DFT results

Q: What does HSE give for Y7SiSe5 in #63?
A: The theoretical band gap is 0.00 eV.